{"compound": "tetragonal bilayer Ruddlesden–Popper Ni2La3O7", "method": "r2SCAN-L", "total magnetic moment per atom [Bohr magnetons per atom]": 0.24}
{"compound": "RuAg2Br6", "space_group": "R-3, #148", "method": "r2SCAN+rVV10", "total magnetic moment per atom [Bohr magnetons per atom]": 0.22}
{"compound": "FeCsI2Br", "space_group": "C2/m, #12", "system": "moments aligned ↑↑↓", "method": "PBEsol+U", "total magnetic moment per atom [Bohr magnetons per atom]": 0.27}
{"compound": "SmSF", "space_group": "P4/nmm, #129", "system": "under 12 GPa pressure", "method": "PBEsol", "total magnetic moment per atom [Bohr magnetons per atom]": 1.67}
{"compound": "Na2NiS2", "space_group": "Ibam", "method": "HISS", "remark": "not the ground state; doubtful: it relaxed to a cell whose proportions differ from the given one's by over 8%", "total magnetic moment per atom [Bohr magnetons per atom]": 0.40}
{"compound": "Ni2In-type SnMn2", "space_group": "P63/mmc, #194", "system": "magnetic moments reversed on every other (11-20) plane", "method": "PBEsol", "total magnetic moment per atom [Bohr magnetons per atom]": 0.00, "observed": "SnMn2 (P63/mmc): saturation moment per atom = 0.9 μB"}
{"compound": "Fe3CoMnNi", "space_group": "P4mm", "system": "+1.6% biaxial strain in the (001) plane, other dimensions held", "method": "PBEsol+SOC", "total magnetic moment per atom [Bohr magnetons per atom]": 1.87}
{"compound": "PtCo", "space_group": "P-3m1, #164", "system": "+1% (0001) biaxial strain", "method": "LAK", "total magnetic moment per atom [Bohr magnetons per atom]": 1.18, "observed": "unstrained PtCo (CuAu type, P4/mmm): saturation moment per atom = 1 μB (0 K, ordered state)"}
{"compound": "CuLaF6", "space_group": "R-3, #148", "method": "r2SCAN", "total magnetic moment per atom [Bohr magnetons per atom]": 0.25}
{"compound": "Sn6Mn", "space_group": "Cmcm, #63", "method": "PBEsol", "total magnetic moment per atom [Bohr magnetons per atom]": 0.43}
{"compound": "VBr3", "space_group": "C2/m, #12", "system": "ferromagnetic", "method": "SOGGA11", "total magnetic moment per atom [Bohr magnetons per atom]": 0.50}
{"compound": "Al3Zn3Mn2", "space_group": "Pmmm, #47", "method": "r2SCAN", "total magnetic moment per atom [Bohr magnetons per atom]": 0.72}
{"compound": "Pu2SOBr2", "space_group": "P-4m2, #115", "method": "HSE06", "total magnetic moment per atom [Bohr magnetons per atom]": 1.67}
{"compound": "Rb2MnCl6", "space_group": "Fm-3m", "system": "spins up-up-down-down", "method": "DD-r2SCANH", "total magnetic moment per atom [Bohr magnetons per atom]": 0.00}
{"compound": "Cu5Co6Nb", "space_group": "Cmmm, #65", "method": "HISS", "remark": "doubtful: it relaxed to a cell whose proportions differ from the given one's by over 8%", "total magnetic moment per atom [Bohr magnetons per atom]": 0.84}
{"compound": "Pu2Pt2Pb", "space_group": "P4/mbm", "method": "PBEsol", "total magnetic moment per atom [Bohr magnetons per atom]": 2.05}
{"compound": "AlNiPt2Co2", "space_group": "C2/m, #12", "system": "uniaxial [001] strain of +3%, laterally clamped", "method": "PBEsol", "total magnetic moment per atom [Bohr magnetons per atom]": 0.64}
{"compound": "VBaCl6", "space_group": "R-3, #148", "method": "r2SCAN", "total magnetic moment per atom [Bohr magnetons per atom]": 0.12}
{"compound": "Ga6Ti5ScLa3", "space_group": "F222, #22", "method": "PBEsol", "total magnetic moment per atom [Bohr magnetons per atom]": 0.31}
{"compound": "MgMn4Se2Te3", "space_group": "I-4m2", "method": "PBEsol", "total magnetic moment per atom [Bohr magnetons per atom]": 1.96}
{"compound": "UYO4", "space_group": "P4/mmm, #123", "system": "+1.6% (001) biaxial strain", "method": "r2SCAN", "total magnetic moment per atom [Bohr magnetons per atom]": 0.17}
{"compound": "FeRh4AuGa2", "space_group": "P4/mmm", "system": "+1.5% biaxial strain in the (001) plane", "method": "LDA", "total magnetic moment per atom [Bohr magnetons per atom]": 0.52}
{"compound": "ZrMnZn3Hg", "space_group": "R3m", "method": "MVS", "total magnetic moment per atom [Bohr magnetons per atom]": 0.29}
{"compound": "C14H26NiO6", "space_group": "P-1", "method": "HISS", "total magnetic moment per atom [Bohr magnetons per atom]": 0.04}